formula	system	theory	remark	out-of-plane IR intensity per cell [km/mol]
α-cristobalite SiO₂(101) slab bearing 4.9 single silanols (≡Si-OH) per square nanometer of surface	band of the bend of OH bonded to Si (mixed with the Si-O stretch of OH bonded to Si; motion of the slab's own bonds; 2 modes per cell) at the reacting site before the step O-H* + MoCl5 → O-MoCl4* + HCl, 1.6 nm² surface cell	r²SCAN+rVV10	not checked against measurements	2.9